The neutral Al vacancy (site 1 of 4) in Al4HfZrC5 in #160 (supercell size: 33 atoms, reference: pure elements) was studied in PBE, where its energy of formation equals 6.09 eV. A neutral H vacancy (4-fold site) in LaScH4 in R-3m (24-atom cell, from the pure elements) was studied in PBE, where its energy of formation equals 1.24 eV.